Calculated properties

formula  symmetry  case  method  remark  result
magnesium copper oxide (Mg4CuO5)  I4/mmm  (110) surface, t_film = 6.3 Å  PBEsol  doubtful  surface energy 0.95 J/m²
CsScS2  R-3m  neutral S vacancy, 28-atom cell  TPSSh  doubtful: the moment doesn't fit the electron count, so bands are partly filled on this k-mesh  calculated largest spacing between adjacent energy levels near the Fermi level 1.916 eV; calculated gap between the highest occupied and lowest unoccupied levels 0.000 eV; total spin magnetic moment of the cell 1.25 μ_B; highest spin moment of any atom 0.094 μ_B
FeCo2Ni intermetallic  P4/mmm  Ga atom occupying a Fe lattice site, 1 out of 8  BEEF-vdW  -  average DOS within approximately ±0.4 eV of the Fermi level 0.951 states/eV per atom; spin polarisation in the vicinity of the Fermi level -53.97 %; total spin magnetic moment of the cell 47.45 μ_B; highest spin moment of any atom 2.615 μ_B
Li2SiO3  Cmc21  Al atom occupying a Si lattice site, 1 out of 6  LDA  doubtful: it includes the strain energy of another functional's geometry  ΔE_sub 2.71 eV
iron germanide (Fe3Ge)  Fm-3m  (110) surface, t_film = 6.0 Å  PET-OMat-S (machine-learned potential)  -  surface energy 1.77 J/m²
K2BaMnV2O8  P-3m1  -  HSE06  -  calculated largest spacing between adjacent energy levels near the Fermi level 3.921 eV; calculated gap between the highest occupied and lowest unoccupied levels 3.921 eV; highest spin moment of any atom 4.216 μ_B
Ti2Mo3 intermetallic  R-3m  (11-20) surface, t_film = 6.6 Å  r2SCAN+SOC  -  surface energy 2.57 J/m²
bismuth telluride (Bi3Te4)  -  2D sheet  optB88-vdW  -  vacuum work function 4.58 eV